Simulation summary

CsYSeTe in R3m / PBEsol / mean atomic volume 34.5 Å³/atom
Ni$_{2}$ZrSc in P4/mmm, fixed ScZrRu$_{2}$ cell / r2SCAN / average nearest-neighbor distance 2.763 Å / Ni-site bond length averaged over the 8 nearest neighbours 2.797 Å
NiTi$_{2}$ in I4/mmm / HISS (remark: without LO-TO splitting) / highest-frequency Γ mode without LO–TO splitting 331 1/cm
VNIF$_{3}$ in P$\bar{1}$ / r2SCANh / computed band gap 2.27 eV